NbF₅ (niobium pentafluoride) (space group P4/n), under an applied pressure of 4.5 GPa by HSE06+D3 => calculated Eg 7.05 eV
BaNiO₃ (barium nickelate) (space group P6₃mc) by AM05 => calculated Eg 1.02 eV
B2 RuV by r2SCAN+SOC => calculated Eg 0.00 eV; vs experiment: band gap 0 eV (CsCl type, a metal, no gap)
Li₂O₃Ta (space group C2/m), Immm atomic arrangement by HSE06 => calculated Eg 0.00 eV
C₂Hf₅N₄Ti (space group C2/m), (001) in-plane biaxial strain of +1.5% by r2SCAN => calculated Eg 0.00 eV
Nb₄O₅ (space group P4₂/nmc), ε_biax = +2.4% in the (100) plane, all other strains zero by vdW-DF-cx => calculated Eg 0.00 eV
Si₄Ta₂TiZr (space group Pm) by r2SCAN => calculated Eg 0.00 eV
Bi₂Ge₂Te₅ (space group P1), P1 ordering, 61% unlike pairs by HSE06 => calculated Eg 0.64 eV
Al₃Pd₂Y (space group P6/mmm) by WC => calculated Eg 0.00 eV
Ba4TiRu3O12 (space group R-3m), at 2.5 GPa by AM05 => calculated Eg 0.00 eV
Ag₂AuSn₃ (space group P6₃/mmc), constrained to the AuCu₂Sn₃ lattice by HSE06 => calculated Eg 0.00 eV
CoTa₇ (space group Pm3̄), ε_biax = +1.5% in the (001) plane, all other strains zero by PBEsol => calculated Eg 0.00 eV